Calculated properties

Formula  Space group  System  Method  Remark  Result
Sc$_{6}$IrSb$_{2}$  No. 189  (10$\bar{1}$0) slab, slab thickness = 13.2 Å  rMS-RPBEl  -  calculated electronic band gap 0.00 eV
Ba$_{3}$AlO$_{5}$  No. 140  lead at the aluminum position (Pb$_\text{Al}$), 1/8 substitution  vdW-DF2  -  N(E) within ~0.4 eV of E$_{F}$ 0.880 states/eV per atom
Y$_{3}$AgZn$_{2}$  No. 123  (101) slab, slab thickness = 13.4 Å  DFT-LDA  -  N(E) within ~0.2 eV of E$_{F}$ 1.005 states/eV per atom
HfNi$_{4}$Au  No. 216  neutral nickel-site vacancy (V$_\text{Ni}$), 24-atom host supercell, chemical potentials taken from the elemental phases  r²SCAN+rVV10  doubtful: it includes the strain energy of another functional's geometry  defect formation enthalpy ΔH$_{f}$ 1.67 eV
Ga$_{3}$AlP$_{3}$As  No. 25  (100) slab, slab thickness = 9.7 Å  SCAN+rVV10  -  E$_{vac}$ − E$_{CBM}$ 4.42 eV
Pb$_{7}$Ga$_{2}$  No. 162  -  OFR2  -  N(E) within ~0.4 eV of E$_{F}$ 0.475 states/eV per atom
Mg$_{2}$Cd$_{2}$S$_{3}$Te  No. 156  phosphorus at the tellurium position (P$_\text{Te}$), 1/4 substitution  vdW-DF-cx  doubtful: the moment doesn't fit the electron count, so bands are partly filled on this k-mesh  net spin magnetic moment per cell 0.557 μB; largest on-site spin moment 0.092 μB
Fe2CoPt2Ni3  P4mm  -  DFT (r2SCAN)  -  lattice parameter a 3.718 Å; cell parameter along the c axis 7.129 Å
TiRh$_{4}$Al$_{3}$  No. 123  neutral aluminum-site vacancy (V$_\text{Al}$) (site 3 of 3), 32-atom simulation cell  DFT (PBEsol)  -  N(E) within ~0.4 eV of E$_{F}$ 0.380 states/eV per atom
Hf$_{2}$Ni$_{3}$Cu$_{4}$  No. 12  manganese at the hafnium position (Mn$_\text{Hf}$), 1/8 substitution  DFT (r2SCAN)  -  ΔE$_{sub}$ 1.29 eV
TiCo8  I4/mmm  (101) surface, 9.5 Å film  DFT (r2SCAN)  doubtful  average nearest-neighbor distance ⟨d$_{NN}$⟩ 2.394 Å; film thickness t from the outermost nuclear positions 8.338 Å; shortest nearest-neighbor distance 2.331 Å
MgY$_{2}$Ag  No. 123  -  hybrid DFT (HSE06)  doubtful: it includes the strain energy of another functional's geometry  formation energy -0.23 eV atom⁻¹